| formula | system | functional | remark | result |
|---|---|---|---|---|
| subsurface H migration toward the (10-10) surface of Ru | the most weakly bound atom of an adsorbed layer of 10.1 H atoms/nm² (7 per cell), with the others left on the surface, from its most stable site 2.15 to 4.3 Å deep to that up to 2.15 Å deep, no tunneling | r²SCAN+rVV10 + harmonic transition-state theory on rescaled rev-vdW-DF2 geometries and vibrations | not checked against measurements; the saddle leads to a state with another adatom moved | log10 of the rate coefficient in 1/s at 200 °C 4.1; log10 of the rate coefficient in 1/s at 300 °C 5.7; log10 of the rate coefficient in 1/s at 400 °C 6.8 |
| phosphosilicate glass (PSG) with P:Si = 1:8 (Si32P4O74 model) | reaction Si-O + H2S → Si-SH + H-O of one molecule with one Si-O bond, at one 1.62 Å bond picked for a low transition state, with the attacked Si bonded to 4 O, and the leaving O to 2 Si at an angle of 132° to the bond | transition-state theory on r²SCAN+rVV10 | not checked against measurements; the glass is a bond-switching model; may be several orders of magnitude too high; no tunnelling or back reaction | log10 of the rate constant in s⁻¹ from the pre-reaction complex at 25 °C -9.5; log₁₀ k_eff (effective rate per bond in s⁻¹, equilibrium with 1 bar gas, 25 °C) -15.0 |
| amorphous LaAlO3 | reaction La-O + H2 → La-H + H-O of one molecule with one La-O bond, at one 2.22 Å bond picked for a low product, with the attacked La bonded to 6 O, and the leaving O to 3 La at angles of 118° and 127° to the bond | transition-state theory on r²SCAN+rVV10 | not checked against measurements; a learned potential made the glass; may be several orders of magnitude too high; the search is unsure in glasses with a metal; the attacked bond doesn't fully break; no tunnelling or back reaction | log10 of the rate constant in s⁻¹ from the pre-reaction complex at 25 °C 5.6; log₁₀ k_eff (effective rate per bond in s⁻¹, equilibrium with 1 bar gas, 25 °C) -3.1 |
| amorphous carbon-doped silicon oxide (SiCOH) with a methyl/Si molar ratio of unity (represented by Si22C22O33H66) | reaction Si-CH3 + H2S → Si-SH + CH4 of one molecule with one Si-CH3 bond, at one 1.84 Å bond picked as typical, with the attacked Si bonded to O at 1.62, O at 1.63, O at 1.63 and C at 1.84 Å, and the leaving C to 3 H and 1 Si at angles of 111°, 111° and 111° to the bond | transition-state theory on r²SCAN+rVV10 | not checked against measurements; the glass is a bond-switching model; may be several orders of magnitude too high; no tunnelling or back reaction | log10 of the rate constant in s⁻¹ from the pre-reaction complex at 25 °C -30.7; log₁₀ k_eff (effective rate per bond in s⁻¹, equilibrium with 1 bar gas, 25 °C) -34.5 |
| N out-diffusion at Si-terminated NbSi2(10-12) | 1.0 N atoms/nm², from its most stable site up to 2.15 Å deep to that on the surface | RPBE + harmonic transition-state theory on rescaled rev-vdW-DF2 geometries and vibrations | not checked against measurements | log10 of the rate coefficient in 1/s at 200 °C 8.3; log10 of the rate coefficient in 1/s at 300 °C 9.1; log10 of the rate coefficient in 1/s at 400 °C 9.7 |
| inward F diffusion at Pd(111) | 1.7 F atoms/nm², from its most stable site on the surface to that 2.15 to 4.3 Å deep | BEEF-vdW + harmonic transition-state theory on rescaled rev-vdW-DF2 geometries and vibrations | not checked against measurements; the saddle leads to a state with a displaced host atom | log10 of the rate coefficient in 1/s at 200 °C -21.6; log10 of the rate coefficient in 1/s at 300 °C -15.7; log10 of the rate coefficient in 1/s at 400 °C -11.6 |
| inward O diffusion at Pt(111) | the most weakly bound atom of an adsorbed layer of 10.6 O atoms/nm² (5 per cell), with the others left on the surface, from its most stable site on the surface to that up to 2.15 Å deep | BEEF-vdW + harmonic transition-state theory on rescaled rev-vdW-DF2 geometries and vibrations | not checked against measurements; the layer reconstructs the surface, and other reconstructions may be lower | log10 of the rate coefficient in 1/s at 200 °C -4.2; log10 of the rate coefficient in 1/s at 300 °C -1.2; log10 of the rate coefficient in 1/s at 400 °C 1.0 |
| outward diffusion of N at the Si-terminated C49-TiSi2(021) surface | axes a < c < b, 1.2 N atoms/nm², from its most stable site up to 2.37 Å deep to that on the surface | RPBE + harmonic transition-state theory on rescaled rev-vdW-DF2 geometries and vibrations | not checked against measurements; the real surface would probably be partly covered by its own adatoms | log10 of the rate coefficient in 1/s at 200 °C 4.2; log10 of the rate coefficient in 1/s at 300 °C 5.7; log10 of the rate coefficient in 1/s at 400 °C 6.8 |